{"formula": "amorphous In-Ga-O with In:Ga = 1:2", "case": "Ga atom (neighbours O at 1.91, 1.93, 1.94, 2.03, 2.09 and 2.20 Å; nearest metal Ga at 2.78 Å; 3.76 Å from the defect) at an O vacancy (charge +2; the missing O was bonded to 3 Ga; nearest metals Ga at 1.9 Å, Ga at 2.2 Å, Ga at 2.6 Å, In at 2.8 Å and Ga at 3.1 Å)", "xc": "HSE06 on r²SCAN geometries", "remark": "such values missed their lab check; a learned potential made the glass; includes a lasting rearrangement of the glass", "quadrupole coupling C_Q of ⁷¹Ga [MHz]": -19.1, "field-gradient asymmetry η": 0.63}
{"formula": "monoclinic O2Zr", "sg": "P21/c", "case": "C-Y pair (C_{O}–Y_{Zr}), charge +2, spin 1/2, on the O site with 3 Zr at a mean 2.09 Å, about C1 symmetry, nucleus: Zr with 7 O at 2.10 to 2.23 Å, 2.93 Å from the atom with the most spin", "xc": "DFT-HSE06", "remark": "the isotropic part lacks core polarization", "axial ⁹¹Zr hyperfine coupling b (A∥ = a + 2b) [MHz]": -2.20}
{"formula": "α-cristobalite SiO2(101) at a single-silanol coverage of 4.9 groups/nm²", "case": "etch step (*O)3SiCl + HCl(g) + H2O(g) → (*O)2SiCl2 + *OH + H2O(g) (HCl breaking the Si-O back bond, with H2O as the proton's relay), 1.63 nm² slab model", "xc": "HSE06-D3(BJ)//r²SCAN+rVV10", "remark": "r2SCAN+rVV10 missed its lab check on barriers; a better way to the gas may need less; a higher saddle may lie on the way; a lower path may exist; a proton is already shared or passed in the adsorbed state", "overall barrier (largest rise from any state to a later one, desorption included) [eV]": 2.25}
{"formula": "monoclinic HfO2", "sg": "P21/c", "case": "F-La pair (F_{O}–La_{Hf}), global-minimum configuration found for each charge state", "xc": "DFT-HSE06", "remark": "not checked against measurements", "lowest principal value of the elastic dipole (positive if it expands the crystal) (charge -2, Fermi level at the valence band top) [eV]": 14.2, "middle principal value of the elastic dipole (positive if it expands the crystal) (charge -2, Fermi level at the valence band top) [eV]": 19.0, "highest principal value of the elastic dipole (positive if it expands the crystal) (charge -2, Fermi level at the valence band top) [eV]": 24.6}
{"formula": "ordered AlSb0.5As0.5", "sg": "P-4m2", "case": "Pd substituting for Al, ordered phase of the alloy", "xc": "DFT-HSE06", "distance from the Pd atom to its nearest neighbour, As (charge -2) [Å]": 2.49, "displacement of the Pd atom from the lattice site (charge -2) [Å]": 0.14}
{"formula": "ZrO2/SiO2 gate stack on Si(001)", "case": "Si atom (bonded to 1 H at 1.48 Å, 2 O at 1.62 to 1.63 Å and 1 Si at 2.38 Å; bonded to the added H; 0.2 Å into the amorphous SiO2 from the Si/SiO2 interface at the channel's upper face) at interstitial H (charge 0; spin moment 1 μB; 1.3 Å into the amorphous SiO2 from the Si/SiO2 interface at the channel's upper face) in a stack", "xc": "r²SCAN ΔSCF on HSE06 geometries", "remark": "atoms' shifts narrowly missed their lab check; one small model of the interface; the mean of any spin-split line; the frozen core made Si's shifts 12% too large in test molecules; includes this model's interface dipole", "core-level Si 2p binding-energy shift (relative to the mean line inside the Si without the defect) [eV]": 2.00}
{"formula": "polar orthorhombic (Pca21) Hf0.25Zr0.75O2 with Si on 3.12% of the cation sites", "case": "zero stress, single Zr24Hf7SiO64 SQS, homogeneous polarization switching via the tetragonal phase", "xc": "DFT (LDA)", "remark": "not checked against measurements", "switching barrier [meV per formula unit]": 21.4, "energy of the reversed state relative to the start, with the dopants left in place [meV per formula unit]": 0.1, "spontaneous polarization (half the charge switched along c) [μC/cm²]": 51.4}
{"formula": "a free-standing (100) film of 6 cation layers cut from polar orthorhombic (Pca21) Hf0.5Zr0.5O2", "case": "polar axis c, Hf and Zr in alternate planes, with 1 NH3 taken up on each face per 26 Å² cell", "xc": "HSE06 on r²SCAN+rVV10 geometries", "remark": "not checked against measurements; the bare film is only metastable; sensitive to the arrangement of H", "change in ionisation energy from the bare film (from the bulk band edge, mean of both faces) [eV]": -1.19}